Computed values

Crystal; Case; Method; Remark; IR intensity per cell from the dynamic dipole normal to the surface [km/mol]
α-cristobalite SiO2(101) with 4.9 single silanols per nm²; band of the antisymmetric B-O stretch of OH bonded to B (one mode per cell) at the reacting site before the step B-O-H* + Hf(NMe2)4 → B-O-Hf(NMe2)3* + HNMe2 (earlier: BCl3 binds at O-H and loses Cl as HCl, then H2O replaces the grafted group's Cl with OH, releasing HCl (twice)), 1.6 nm² cell; rev-vdW-DF2; not checked against measurements; 7.9
H–Si(100)(2×1) with one Si–H bond per dimer atom; "band of the bend of CH bonded to two C (mixed with the C-C stretch of CH bonded to two C; the highest in wavenumber of 9 such; one mode per cell) at the reacting site after the step Si-H* + SiPh(OMe)3 → Si-SiPh(OMe)2* + MeOH, A_cell = 1.2 nm²"; rev-vdW-DF2; "not checked against measurements; the product may have lower forms"; 0.1
clean (110) surface of molybdenum; band of the rock of CH3 bonded to O (2 modes per cell) at the reacting site before the step OMe* → O* + CH3* (earlier: OMe is adsorbed alone), A_cell = 1.1 nm²; rev-vdW-DF2; not checked against measurements; 0.1